Crystal	Symmetry	Case	Theory	Remark	Result
Ga4P3As	R3m	Sn substituting for P (site 1 of 3), 1 in 12	PBE	doubtful: it includes the strain energy of another functional's geometry	substitution energy E<sub>sub</sub> 1.96 eV
Ni3In2Bi2	C2/m	(001) surface, 5.1 Å film	PBEsol	-	surface formation energy 0.82 J m-2
Pb3SnSeTe3	P4/mmm	In substituting for Pb (next to 1 Se and 5 Te), 1 in 12	PBE	doubtful	substitution energy E<sub>sub</sub> 0.30 eV
MoS<sub>2</sub>Se<sub>2</sub>W	Pm, #6	-	PBE+D3(BJ)	-	E<sub>form</sub> -0.80 eV per atom
AlAs<sub>2</sub>Ga<sub>2</sub>N	I-4m2, #119	-	rev-vdW-DF2	-	cell volume per atom 19.1 Å³/atom
Co-Ag compound CoAg	P6<sub>3</sub>/mmc, #194	-	PBEsol	-	net magnetization 0.84 μ_B/atom
Hg<sub>5</sub>Se<sub>2</sub>Te<sub>3</sub>	R3m, #160	-	PET-MAD-S 1.6 (machine-learned potential)	-	single-crystal elastic constant C44 9.59 GPa
zinc-blende SnC	F-43m	(110) surface, 7.1 Å film, hydrogen-capped	HSE06@PBE	-	conduction band minimum below the vacuum level 2.11 eV